Computed values

With PBEsol + transition-state theory with r2SCAN vibrations, we obtain for Cu3Al (Pmmn) (stoichiometric, a < b) (remark: the same calculation in r2SCAN missed its lab check on diffusion in compounds; leaves out a mechanism that could be faster; a lower path may exist) an Ea of the net-transport (non-tracer) diffusivity of Al along a at 300 °C of 2.22 eV, a log10 D_Al (cm²/s) at 100 °C, ∥ a, net transport, not tracer of -31.5, a log10 D_Al (cm²/s) at 300 °C, ∥ a, net transport, not tracer of -21.0 and a log10 D_Al (cm²/s) at 400 °C, ∥ a, net transport, not tracer of -18.1.